Computed values

Q: What does DD-PBE0 on HSE06 geometries give for the (S_{Si} + C_{i}) complex in Si (elemental silicon) (charge +1, spin 1/2, about Cs symmetry, nucleus: Si with 4 Si at 2.35 to 2.36 Å, 3.37 Å from the atom with the most spin, mean of 2 alike) (remark: the isotropic part lacks core polarization)?
A: The isotropic ²⁹Si hyperfine coupling a is -14.3 MHz and the axial ²⁹Si hyperfine coupling b (A∥ = a + 2b) is -4.48 MHz.

Task: estimate the DD-PBE0 on HSE06 geometries result for the V_{Si} defect in 4H-carborundum (P63mc) (4H polytype, charge -2, spin 1, on the quasi-cubic site of Si, about Cs symmetry, nucleus: Si with 4 C at 1.82 to 1.90 Å, 3.69 Å from the atom with the most spin, mean of 2 alike) (remark: not fully relaxed; the isotropic part lacks core polarization).
Answer: isotropic ²⁹Si hyperfine coupling a 11.8 MHz and axial ²⁹Si hyperfine coupling b (A∥ = a + 2b) 0.16 MHz